{"formula": "Cl1 Co1 O3 Sr2", "sg": "P4/nmm, #129", "case": "spins alternating (100) planes", "xc": "HISS", "theoretical band gap [eV]": 0.0}
{"formula": "Ga2SbP", "sg": "Pmc21", "xc": "GAM", "shear modulus (Hill average) [GPa]": 38.50, "Young's modulus (Hill average) [GPa]": 93.27, "Poisson's ratio (Hill average)": 0.211, "Vickers hardness (empirical estimate) [GPa]": 5.813, "longitudinal speed of sound in a polycrystal [km/s]": 4.724, "transverse speed of sound in a polycrystal [km/s]": 2.858}
{"formula": "Ga", "sg": "Fm-3m", "xc": "MACE-MPA-0 (machine-learned potential)", "energy relative to the Pa-3 structure [meV/atom]": -16.50}
{"formula": "Cu1 Rh4 Sc5", "sg": "P4/mmm, #123", "case": "+4.5% shear strain between [100] and [001]", "xc": "PBEsol", "density of states within about 0.2 eV of the Fermi level [states/eV per atom]": 0.433, "energy relative to the unstrained cell [meV/atom]": 5.791, "shear stress [GPa]": 2.601}
{"formula": "C5 Nb4", "sg": "I4/m, #87", "xc": "MACE-MPA-0 (machine-learned potential)", "elastic constant C44 [GPa]": 99.09, "Poisson's ratio (Hill average)": 0.267, "longitudinal speed of sound in a polycrystal [km/s]": 7.423, "transverse speed of sound in a polycrystal [km/s]": 4.188, "elastic Debye temperature [K]": 598.4}
{"formula": "antimony tritelluride", "sg": "P2_1/m, #11", "xc": "r²SCAN+D4", "hole mass (harmonic mean over directions) [m_e]": 0.446, "median energy of the optical transitions [eV]": 1.628, "expt.": "Sb2Te3 (trigonal, R-3m): hole mass 0.34 m_e (density-of-states)"}
{"formula": "N8 Ti3 Y5", "sg": "I4/mmm, #139", "case": "C2/m order with 58% unlike pairs", "xc": "PBEsol", "bulk modulus [GPa]": 203}
{"formula": "Mg2MnWO6", "sg": "P21/c", "case": "spins ferromagnetic", "xc": "r2SCAN", "formation energy [eV per atom]": -2.5}
{"formula": "C6H8N2O2", "sg": "P21/c", "case": "at 3 GPa", "xc": "HSE06+D3(BJ)", "remark": "without LO-TO splitting", "highest zone-center phonon frequency [cm⁻¹]": 3229}
{"formula": "Ni1 Ta7", "sg": "Im-3m, #229", "xc": "AM05+SOC", "theoretical band gap [eV]": 0.0}
{"formula": "O6 Ta1 Ti1 V2", "sg": "R3, #146", "xc": "MACE-MPA-0 (machine-learned potential)", "volume [Å³ per atom]": 11}
{"formula": "Cd4 Ge1 O8 Si1", "sg": "P2/m, #10", "case": "+1.6% biaxial strain in the (010) plane", "xc": "MGGAC", "hole mass (harmonic mean over directions) [m_e]": 1.798}
{"formula": "Br1 Cl5 Rb2 Ti1", "sg": "I4mm, #107", "xc": "PBEsol", "theoretical smallest direct gap [eV]": 1.822}
{"formula": "sodium octafluorotantalate", "sg": "C2/c, #15", "case": "-1% biaxial strain in the (100) plane", "xc": "r2SCAN", "longest distance from F to its first shell of neighbours [Å]": 2.518, "strain normal to the (100) plane [%]": 0.761}
{"formula": "magnesium titanium trioxide", "sg": "P4mm, #99", "xc": "LDA", "remark": "doubtful: it includes the strain energy of another functional's geometry", "formation energy [eV per atom]": -3.0, "expt.": "MgTiO3 (geikielite, R-3): formation enthalpy -375.8 kcal/mol"}
{"formula": "NbIr", "sg": "P2/m", "xc": "r2SCAN", "formation energy [eV per atom]": -0.6}